Compound & Space group & Theory & Spectral reflectance R(λ) at 450 nm [%] & Spectral reflectance R(λ) at 550 nm [%] & Spectral reflectance R(λ) at 633 nm [%] & Spectral reflectance R(λ) at 650 nm [%] \\
\hline
YFeNi4 & P-6m2 & r2SCAN & 59 & 62 & 63 & 63 \\
HfPd$_8$Ga$_2$ & #12 & r2SCAN & 53 & 54 & 54 & 55 \\
Y$_5$GaS$_5$ & #12 & r2SCAN & 23 & 22 & 23 & 24 \\
La$_2$AuZn$_3$Ge$_4$ & #115 & r2SCAN & 59 & 57 & 59 & 59 \\
Pd$_9$AuSn$_2$ & #123 & r2SCAN & 58 & 60 & 64 & 64 \\
La6NSe3S2 & C2/m & r2SCAN+rVV10 & 15 & 10 & 37 & 44 \\
Ca$_2$YAg$_2$Al$_7$ & #166 & r2SCAN & 62 & 58 & 57 & 57 \\
InCr4S8 & F-43m & r2SCAN & 29 & 30 & 28 & 28 \\